## ordered Na$_{0.5}$Li$_{0.5}$In (space group P4/mmm)
r²SCAN+rVV10 results
ΔE$_{f}$: -0.2 eV/atom